First-principles data

According to DFT (r2SCAN), the (110) facet of ruthenium monoboride (space group #109) (4.0 Å slab) has a conduction band minimum below the vacuum level of 4.93 eV. According to TASK, a sheet of GaAl2Te3 (space group C2/m) (2 layers) has a conduction band minimum below the vacuum level of 2.68 eV.